Calculated properties

r2SCAN predicts that CaMg$_2$Ag (Cmcm) has a net magnetization of 0.0 μ_B/atom.
r2SCAN predicts that Fe$_2$RuIr (I4/mmm) has a highest magnetic moment on any atom of 3.29 μ_B, a magnetisation μ$_{0M}$ of 0.00 T, a Fermi-level spin polarization magnitude of 0.0 % and a FM stabilisation energy against the most favourable competing order of -43 meV per magnetic atom.
r2SCAN predicts that W$_4$Ir (I4/m) has a V/N of 16 A^3/atom.
r2SCAN+rVV10 predicts that ThBeSi (P63/mmc) has a heat of formation of -0.7 eV per atom.
r2SCAN gives LiRhSe$_2$ (P-3m1) a density of 6.16 g/cm3, an energy above the convex hull of competing phases of -11 meV/atom and a cohesion energy of 3.89 eV per atom.
r2SCAN gives hafnium tin carbide MAX phase a net magnetization of 0.0 μ_B/atom.
HSE06 gives Rb$_3$RhH$_6$ (P-3m1) a calculated VBM–CBM gap of 3.2 eV.
r2SCAN predicts that BaNiAs (P6$_3$/mmc) (remark: the magnetic order is undecided) has a net magnetization of 0.1 μ_B/atom.
r2SCAN+rVV10 predicts that Mg$_2$PdIn$_2$ (I4mm) has a net magnetization of 0.0 μ_B/atom.
r2SCAN predicts that TiTa$_2$SnH$_2$ (Pmmm) has an ω$_{max}$(Γ) without LO-TO splitting of 1610 1/cm, a lowest optical phonon frequency of 84 1/cm and an in-phase vibration frequency of H and its periodic replicas of 1304 1/cm.
HSE06 gives RbBaInAs$_2$ (Ima2) a calculated direct gap E$_g$^dir of 1.78 eV, a density of 4.71 g/cm3 and an energy above the convex hull of competing phases of 23 meV/atom.
anisotropic Eliashberg theory in PBEsol predicts that Th$_2$C$_2$N (C2/m) has an anisotropic Eliashberg T$_c$ of 0.9 K.
r2SCAN gives rubidium tellurate (Rb$_2$TeO$_4$) (Fd-3m) a V/N of 20 A^3/atom.
PBEsol predicts that HfTe (P-6m2) has a heat of formation of -0.7 eV per atom.
r2SCAN+rVV10 predicts that TeO2 (P212121) has a heat of formation of -1.1 eV per atom. In the lab, TeO2 (P41212) shows a formation enthalpy of -322.6 kJ/mol (298 K).
r2SCAN predicts that magnesium silicide (Mg$_2$Si) (Fm-3m) has a density of 2.00 g/cm3, an energy above the convex hull of competing phases of -85 meV/atom and a cohesion energy of 2.90 eV per atom. When it is measured, the density is 2 g/cm³ (antifluorite).
r2SCAN predicts that MgB (P63/mmc) has a V/N of 13 A^3/atom.
r2SCAN predicts that lanthana (La$_2$O$_3$) (P6$_3$/mmc) has a heat of formation of -3.6 eV per atom. When La2O3 (P-3m1) is measured, the formation enthalpy is -430.5 kcal/mol (298 K).
r2SCAN gives magnesium pyroarsenate (Mg$_2$As$_2$O$_7$) (C2) (spin-unpolarized) a density of 3.97 g/cm3 and a cohesion energy of 4.69 eV per atom. In the lab, Mg2As2O7 (thortveitite type, C2/m) shows a density of 4.004 g/cm³ (X-ray density).
HSE06 predicts that CdZnO2 (I-42d) has a net magnetization of 0.0 μ_B/atom.
phonons alone in r2SCAN, at 300 K gives BaTl$_3$ (P6$_3$/mmc) an electron mean free path λ at 300 K (r2SCAN) of 3.5 nm.
HSE06 predicts that Rb$_2$CuTaS$_4$ (Fddd) has a calculated direct gap E$_g$^dir of 3.28 eV.
r2SCAN predicts that SrZnOSe (P63mc) has a heat of formation of -2.0 eV per atom.
PBEsol predicts that Y$_3$SnC (Pm-3m) has a bulk resistivity at room temperature of 29 μΩ cm.